Q: What does harmonic transition-state theory on r2SCAN+rVV10//rev-vdW-DF2 give for CH3NH2* → CH3NH* + H*, Al/Cu-terminated η2-CuAl(001), axes b < c < a (remark: the same calculation in rev-vdW-DF2 missed its lab check on barriers)?
A: The log10 of the rate constant of the forward reaction in s⁻¹ at 200 °C is 2.2, the log10 of the rate constant of the forward reaction in s⁻¹ at 300 °C is 4.1, the log10 of the rate constant of the forward reaction in s⁻¹ at 400 °C is 5.4, the common logarithm of the rate constant of the back reaction in s⁻¹ per site, at 300 °C and unit coverages is 2.8 and the log10 of the probability of reaction per surface impingement from the gas at 300 °C is -0.4.

Task: estimate the RPBE ΔSCF on r2SCAN+rVV10 geometries result for a surface Ru atom (bonded to 9 Ru, and to Hf of the adsorbate; level with the adsorbate-free surface's top heavy atom) beside intact adsorbed HfCp2Cl2 on adsorbate-free Ru (0001) facet (adsorbate coverage of 0.99 per nm²) (remark: its lab check passed, but had no case like this; partly dissociated, with a bond stretched by over 18%).
Answer: Ru 3d5/2 BE shift from the substrate signal -0.43 eV

Q: What does HSE06-D3(BJ)//r2SCAN+rVV10 give for the etch step F2(g) → F (on 1 O) + F (on 1 W) (F2 breaking its F-F bond) on bare (001) surface of monoclinic WO3 (A = 1.08 nm² per surface cell) (remark: not checked against measurements)?
A: The E_ads of the reactant prior to reaction (more negative = stronger binding) is -0.08 eV and the E(product) − E(separated reactants) is -0.95 eV.

Task: estimate the LAK on r2SCAN geometries result for heavily molybdenum-doped ZnO (P63mc, 6.25% of the zinc replaced, 2.6×10²¹ dopant atoms/cm³) (periodic array of neutral dopants, undoped r2SCAN lattice, site symmetry m, no SOC) (remark: not checked against measurements; another form is close in energy, and other methods may prefer it).
Answer: computed mean energy of the majority-spin in-gap impurity band above the valence band maximum 1.08 eV, computed bottom of the majority-spin impurity band in the band gap, measured from the valence band maximum 0.93 eV, computed energy from the top of the valence band to the top of the majority-spin impurity band within the bandgap 1.26 eV, occupied fraction of the impurity-derived majority-spin gap states 100 %, Mo site-projected character of the majority-spin impurity band (IB) within the bandgap 73 % and weight of the majority-spin in-gap impurity band on the neighbors of Mo 16 %

Q: What does rev-vdW-DF2 give for the band of the antisymmetric N-C stretch of CH3 bonded to N (one mode per cell) at the reacting site after the step SiMe3(NMe2) → SiMe3* + NMe2* on bare Ge(100), with buckled dimers (p(2×2)) (1.3 nm² cell) (remark: the product may have lower forms)?
A: The ⟨d⟩ of the stretching bonds is 1.454 Å.

Q: What does r2SCAN+rVV10 give for one Cl atom on free-standing pristine monolayer 1H-MoS2 (where it lands)?
A: The distance d from the membrane midplane is 3.91 Å, the Cl Bader charge is -0.32 e, the atomic magnetic moment of Cl, integrated over the PAW sphere is 0.40 μ_B, the d_min(guest Cl–sheet S) is 2.43 Å, the maximum atomic displacement in the sheet is 0.05 Å and the total magnetization is 1 μ_B.

Q: What does LDA give for TiO2:Sc,P (rutile, 1 Sc_Ti + 1 P_Ti in 16 f.u.) (lowest arrangement found, stress-free, space group Fmmm, the ideal rutile cell's axes a ≤ b, single domain at 0 K and fixed strain) (remark: the same calculation in r2SCAN+rVV10 missed its lab check; a very soft mode makes the permittivity uncertain along one axis; functionals disagree on whether it's polar; undoped rutile TiO2 comes out much too soft)?
A: The isotropic average of the static dielectric tensor is 291, the εs along a is 232, the static dielectric constant along b is 232 and the static dielectric tensor component εcc is 410.

Task: estimate the DD-r2SCAN result for a Co_Zn center in B4 zinc oxide (spin magnetic moments of 4 and 3 μB in charge states +1 and 0, respectively) (remark: such barriers missed their lab check, and real ones can be far lower).
Answer: ΔEb for electron capture, q = +1 (classical, from potential energy curves along the configuration coordinate) 0.26 eV, Marcus-theory energy barrier to electron capture, initial charge +1 0.25 eV, classical barrier to hole trapping by the defect in charge state 0, from configuration-coordinate curves 0.07 eV and hole capture barrier from Marcus theory (initial charge state 0) 0.07 eV

Q: What does r²SCAN give for an O atom (bonded to 3 In; 3.54 Å from the defect) at an O vacancy holding one H (charge -1; as H on metal; the missing O was bonded to 1 In, 1 Ga and 2 Zn; nearest metals Zn at 1.3 Å, Ga at 1.9 Å, Zn at 1.9 Å, In at 2.6 Å and Ga at 3.2 Å) in amorphous InGaZnO4 generated with a cooling rate of 3 K/ps (remark: not checked against measurements; a learned potential made the glass; it may ionize in a larger cell; metals trap two of the electrons, and in HSE06 such forms are almost never as stable as charge +1; without the cell's charged background, about 0.2 eV higher per unit of positive charge; with the core hole its sign may differ)?
A: The ΔEB(O 1s, initial state) with respect to the pristine-film O average is -0.40 eV and the O 1s binding energy shift in the initial-state approximation, relative to the same atom without the defect is 0.17 eV.

Q: What does r2SCAN+rVV10 with HSE06 band edges give for a Mn_Al center in cubic In3AlAs4 in P-43m, cubic (ordered alloy) (remark: not converged with the cell's size; spin-orbit coupling matters here, and is left out; less sure for a partly filled d or f shell; this method missed its lab check)?
A: The (0/-) charge transition level above the VBM is 0.20 eV and the (0/-) charge transition level below the CBM is 0.84 eV.

Q: What does r2SCAN+rVV10 give for the reaction Ge-Ge + H2 → Ge-H + H-Ge of one molecule with one Ge-Ge bond in non-crystalline GeSe (at one 2.52 Å bond picked as typical, with the attacked Ge bonded to 4 Ge, and the leaving Ge to 2 Se and 2 Ge at angles of 85°, 114° and 120° to the bond) (remark: this method missed its lab check on reaction energies; a learned potential made the glass; other bonds change too)?
A: The overall reaction energy from the free gas molecule and guest-free glass to the product (negative if downhill) is 0.87 eV.

Task: estimate the HSE06 on r2SCAN geometries result for beta-Ga2O3 (C2/m) containing 3.2×10²¹ selenium atoms per cubic centimeter in place of 5.56% of its oxygen atoms (neutral dopant array, 3 Ga nearest neighbours (1 tetrahedral), unrelaxed cell (undoped r2SCAN lattice), SOC off) (remark: not checked against measurements).
Answer: change in CBM energy due to doping, with the host atom cores as reference 0.255 eV, CBM spectral weight 92 % and Se-projected weight of the conduction-band edge 3.1 %